harmonic transition-state theory on RPBE//rev-vdW-DF2 predicts that COOH* → CO₂* + H* on the Mo/Si-terminated (110) surface of tetragonal MoSi₂ has a log10(kf/s⁻¹) at 200 °C of 5.9, a log10(kf/s⁻¹) at 300 °C of 7.2, a log10(kf/s⁻¹) at 400 °C of 8.2 and a lg(k_rev/s⁻¹) at 300 °C, site-normalised, unit coverages of 5.6.
harmonic transition-state theory on optB88-vdW//rev-vdW-DF2 predicts that the reaction Ir(cod)* + O* → Ir(cyclo[CCH2CH2CHCHCH2CH2CH])* + OH* on Ir(111) (cod: 1,5-cyclooctadiene) (remark: the same calculation in rev-vdW-DF2 missed its lab check on barriers) has a log10 k_fwd (s⁻¹ per site, unit coverages) at 200 °C of -0.9, a log10 k_fwd (s⁻¹ per site, unit coverages) at 300 °C of 1.6, a log10 k_fwd (s⁻¹ per site, unit coverages) at 400 °C of 3.3 and a lg(k_rev/s⁻¹) at 300 °C, site-normalised, unit coverages of 3.9.
harmonic transition-state theory on r²SCAN+rVV10//rev-vdW-DF2 gives SiHF₃(ads) → SiHF₂(ads) + F(ads) on the Mo(111) surface (remark: the same calculation in rev-vdW-DF2 missed its lab check on barriers; it probably has a faster way to split; the saddle is mainly another motion than the bond's breaking) a log10(kf/s⁻¹) at 200 °C of 10.9, a log10(kf/s⁻¹) at 300 °C of 11.2, a log10(kf/s⁻¹) at 400 °C of 11.3, a lg(k_rev/s⁻¹) at 300 °C, site-normalised, unit coverages of -5.4 and a log10 γ at 300 °C, γ = reaction probability per gas-surface collision of -0.3.
harmonic transition-state theory on rev-vdW-DF2 gives the reaction Rh(C2H4)(PF3)2* → Rh(PF3)2* + C2H4* on Rh(111) (remark: this method missed its lab check on barriers) a log10(kf/s⁻¹) at 200 °C of 8.1, a log10(kf/s⁻¹) at 300 °C of 9.0, a log10(kf/s⁻¹) at 400 °C of 9.7 and a lg(k_rev/s⁻¹) at 300 °C, site-normalised, unit coverages of 8.0.
harmonic transition-state theory on RPBE//rev-vdW-DF2 predicts that the reaction Ru(cod)(CO)3* → Ru(cyclo[CCH2CH2CHCHCH2CH2CH])(CO)3* + H* on Ru(0001) (cod: 1,5-cyclooctadiene) (remark: a ligand is bound by another atom than usual) has a log10(kf/s⁻¹) at 200 °C of 7.2, a log10(kf/s⁻¹) at 300 °C of 8.2, a log10(kf/s⁻¹) at 400 °C of 8.9 and a lg(k_rev/s⁻¹) at 300 °C, site-normalised, unit coverages of 6.0.
harmonic transition-state theory on rev-vdW-DF2 gives MoI* dissociation to Mo* and I* on the Si-terminated Mo₃Si(110) surface (remark: this method missed its lab check on barriers) a log10(kf/s⁻¹) at 200 °C of 2.8, a log10(kf/s⁻¹) at 300 °C of 4.5, a log10(kf/s⁻¹) at 400 °C of 5.7 and a lg(k_rev/s⁻¹) at 300 °C, site-normalised, unit coverages of 10.7.
harmonic transition-state theory on RPBE//rev-vdW-DF2 gives the reaction Ru(cyclo[CH2CHCHCHCHCH])(CO)3* → Ru(CO)3* + cyclo[CH2CHCHCHCHCH]* on Ru/Si-terminated CsCl-type RuSi(110) (remark: only an estimate, as no saddle converged) a log10(kf/s⁻¹) at 200 °C of 11.1, a log10(kf/s⁻¹) at 300 °C of 11.5, a log10(kf/s⁻¹) at 400 °C of 11.8 and a lg(k_rev/s⁻¹) at 300 °C, site-normalised, unit coverages of 3.1.
harmonic transition-state theory on optB88-vdW//rev-vdW-DF2 gives I transfer from adsorbed SiI₃N(C(CH₃)(NCH(CH₃)₂))(CH(CH₃)₂) to the Co/Si-terminated CoSi(100) surface (forming SiI₂N(C(CH₃)(NCH(CH₃)₂))(CH(CH₃)₂)* and I*) (remark: the same calculation in rev-vdW-DF2 missed its lab check on barriers; an adsorbate has partly split; a lower, chelated state may have been missed; only an estimate, as no saddle converged) a log10(kf/s⁻¹) at 200 °C of 11.2, a log10(kf/s⁻¹) at 300 °C of 11.4 and a log10(kf/s⁻¹) at 400 °C of 11.5.
harmonic transition-state theory on r²SCAN+rVV10//rev-vdW-DF2 gives the elementary step SiCl₂* → SiCl* + Cl* on NiSi(111) (Ni/Si termination, Si precoverage 13.0 nm⁻²) (cell cross-section 1.16 nm^2) (remark: the same calculation in rev-vdW-DF2 missed its lab check on clean surfaces' barriers) a log10(kf/s⁻¹) at 200 °C of 5.7, a log10(kf/s⁻¹) at 300 °C of 7.0, a log10(kf/s⁻¹) at 400 °C of 7.9, a lg(k_rev/s⁻¹) at 300 °C, site-normalised, unit coverages of 4.8 and a log10 γ at 300 °C, γ = reaction probability per gas-surface collision of 0.0.
harmonic transition-state theory on RPBE//rev-vdW-DF2 predicts that the reaction of adsorbed WO₂Cl₂ with adsorbed BH₂ to form adsorbed WO₂Cl and BH₂Cl on W(110) (remark: a pose with a barely broken bond is lower; an earlier saddle may be higher) has a log10 k_fwd (s⁻¹ per site, unit coverages) at 200 °C of 6.6, a log10 k_fwd (s⁻¹ per site, unit coverages) at 300 °C of 7.5 and a log10 k_fwd (s⁻¹ per site, unit coverages) at 400 °C of 8.2.
harmonic transition-state theory on r²SCAN+rVV10//rev-vdW-DF2 gives the reaction Al(C2H5)3F* + RuF4* → Al(C2H5)2F* + Ru(C2H5)F4* on Al-terminated RuAl(100) (remark: the same calculation in rev-vdW-DF2 missed its lab check on barriers; the barrier may be too low, as DFT didn't follow the whole path) a log10 k_fwd (s⁻¹ per site, unit coverages) at 200 °C of 0.4, a log10 k_fwd (s⁻¹ per site, unit coverages) at 300 °C of 2.6, a log10 k_fwd (s⁻¹ per site, unit coverages) at 400 °C of 4.2 and a lg(k_rev/s⁻¹) at 300 °C, site-normalised, unit coverages of 1.2.
harmonic transition-state theory on rev-vdW-DF2 predicts that CoH(PF₃)₂* → CoH(PF₃)* + PF₃* on Co(0001) (remark: this method missed its lab check on barriers; an earlier saddle may be higher; the saddle is mainly another motion than the bond's breaking) has a log10(kf/s⁻¹) at 200 °C of 9.1, a log10(kf/s⁻¹) at 300 °C of 9.8 and a log10(kf/s⁻¹) at 400 °C of 10.3.
harmonic transition-state theory on RPBE//rev-vdW-DF2 gives the B2(a) → 2 B(a) step on a CoSi₂(111) slab with Si termination (remark: the saddle has no imaginary mode on a rigid slab; the barrier may be too low, as DFT didn't follow the whole path) a log10(kf/s⁻¹) at 200 °C of -3.5, a log10(kf/s⁻¹) at 300 °C of -0.6, a log10(kf/s⁻¹) at 400 °C of 1.4 and a lg(k_rev/s⁻¹) at 300 °C, site-normalised, unit coverages of 3.3.
harmonic transition-state theory on optB88-vdW//rev-vdW-DF2 gives the reaction MoHCp2* → MoCp2* + H* on Mo/N-terminated β-Mo2N(001) (remark: the same calculation in rev-vdW-DF2 missed its lab check on barriers) a log10(kf/s⁻¹) at 200 °C of 10.0, a log10(kf/s⁻¹) at 300 °C of 10.5, a log10(kf/s⁻¹) at 400 °C of 10.8 and a lg(k_rev/s⁻¹) at 300 °C, site-normalised, unit coverages of 9.4.
harmonic transition-state theory on r²SCAN+rVV10//rev-vdW-DF2 gives the reaction AlH(Cp)* → AlH* + (Cp)* on Al-terminated Al3Ti(110) (remark: the same calculation in rev-vdW-DF2 missed its lab check on barriers; the saddle has no imaginary mode on a rigid slab) a log10(kf/s⁻¹) at 200 °C of 6.0, a log10(kf/s⁻¹) at 300 °C of 7.2, a log10(kf/s⁻¹) at 400 °C of 8.1 and a lg(k_rev/s⁻¹) at 300 °C, site-normalised, unit coverages of 10.5.
harmonic transition-state theory on optB88-vdW//rev-vdW-DF2 predicts that CH₃CHCH₂(ads) → CH₃CCH₂(ads) + H(ads) on Ni-terminated δ-Ni₂Si(100) (axes b < a < c) (remark: the same calculation in rev-vdW-DF2 missed its lab check on barriers) has a log10(kf/s⁻¹) at 200 °C of 2.6, a log10(kf/s⁻¹) at 300 °C of 4.4, a log10(kf/s⁻¹) at 400 °C of 5.6, a lg(k_rev/s⁻¹) at 300 °C, site-normalised, unit coverages of 9.5 and a log10 γ at 300 °C, γ = reaction probability per gas-surface collision of -1.1.
harmonic transition-state theory on r²SCAN+rVV10//rev-vdW-DF2 gives Ti(NH₃)Br* → TiBr* + NH₃* on N/Ti-terminated TiN(100) (remark: the same calculation in rev-vdW-DF2 missed its lab check on barriers) a log10(kf/s⁻¹) at 200 °C of 7.8, a log10(kf/s⁻¹) at 300 °C of 8.7 and a log10(kf/s⁻¹) at 400 °C of 9.2.
harmonic transition-state theory on rev-vdW-DF2 gives the surface step cyclo[CH(SiCl₂)CHCHCHCH]* → (Cp)* + SiCl₂* on the Si-terminated C54-TiSi₂(111) surface (remark: this method missed its lab check on barriers) a log10(kf/s⁻¹) at 200 °C of 8.9, a log10(kf/s⁻¹) at 300 °C of 9.6 and a log10(kf/s⁻¹) at 400 °C of 10.0.
harmonic transition-state theory on r²SCAN+rVV10//rev-vdW-DF2 predicts that the reaction CH3C(CH)NC(CH3)(O)NC(CH2)CH2* → CH3C(CH)NC(CH3)O* + CH2C(CH2)N* on Cu(111) (remark: the same calculation in rev-vdW-DF2 missed its lab check on barriers) has a log10(kf/s⁻¹) at 200 °C of 9.0, a log10(kf/s⁻¹) at 300 °C of 9.8, a log10(kf/s⁻¹) at 400 °C of 10.3 and a lg(k_rev/s⁻¹) at 300 °C, site-normalised, unit coverages of 5.0.
harmonic transition-state theory on rev-vdW-DF2 gives the reaction cyclo[C(CH2CH3)(Si)CHCHCHCH]* → (EtCp)* + Si* on Si-terminated NiSi2(111) (remark: this method missed its lab check on barriers) a log10(kf/s⁻¹) at 200 °C of 5.0, a log10(kf/s⁻¹) at 300 °C of 6.6, a log10(kf/s⁻¹) at 400 °C of 7.7 and a lg(k_rev/s⁻¹) at 300 °C, site-normalised, unit coverages of 2.6.